With DFT-HSE06, we obtain for Se on C's site in C (Fd-3m) (charge +1, spin 1/2, about Cs symmetry, nucleus: Se with 4 C at 1.79 to 1.84 Å, part of the defect and with the most spin) (remark: the isotropic part lacks core polarization; in a test radical the isotropic part was over 25% off the all-electron value) an isotropic ⁷⁷Se hyperfine coupling a of 1547 MHz and an axial ⁷⁷Se hyperfine coupling b (A∥ = a + 2b) of 151 MHz.